{"formula": "cubic tin mercury sulfide (SnHg3S4)", "sg": "P-43m, cubic", "xc": "HSE06", "calculated electronic band gap [eV]": 1.02}
{"formula": "CuBi", "sg": "Pmma", "case": "-1% biaxial strain in the (001) plane", "xc": "r²SCAN+D3(BJ)", "remark": "doubtful", "mean density of states in a window of roughly ±0.2 eV centred on EF [states/eV per atom]": 0.296}
{"formula": "tetragonal lutetium platinum silicide (LuPtSi)", "sg": "I4_1md, tetragonal", "xc": "LDA+U+SOC", "mean density of states in a window of roughly ±0.2 eV centred on EF [states/eV per atom]": 0.541}
{"formula": "Ti3Ni2AgAl15", "sg": "Cm", "xc": "r²SCAN", "calculated electronic band gap [eV]": 0.00}